Simulation summary

Formula	Case	Method	Remark	Result
gas-phase reaction B(OtBu)3 → B(OH)(OtBu)2 + Me2C=CH2	-	PBE0-D3(BJ)	not checked against measurements	reaction enthalpy at 298 K 61.1 kJ/mol; reaction entropy at 298 K and 1 bar 198 J/(mol K)
gas-phase dissociative electron attachment e⁻ + Ga(CH2SiMe3)Cl2 → Ga(CH2SiMe3)Cl⁻ + Cl	-	ωB97M-V//ωB97X-D3(BJ)	not checked against measurements	thermochemical threshold energy at 0 K 2.29 eV
pair of neutral S and Zn atoms in vacuum	lowest electronic state found, relative to the separate atoms	scalar-relativistic Hartree-Fock	not checked against measurements	interaction energy (0.2 Å apart) 9096.6 eV; interaction energy (0.25 Å apart) 5681.4 eV; interaction energy (0.3 Å apart) 3687.7 eV; interaction energy (0.35 Å apart) 2472.8 eV; interaction energy (0.4 Å apart) 1725.7 eV; interaction energy (0.45 Å apart) 1251.4 eV
[VO2(C6H5O2)(OH)]⁻ dissolved in water	tetrahedral, singlet, ligand bound by 1 phenolic O, protonated at phenolic O; ligand, in any protonation state: catecholate	B3LYP-D4/C-PCM with no outer waters	-	O-H bond length of the most positive H 0.974 Å; zero-point energy 308.7 kJ/mol; coordination number of V 4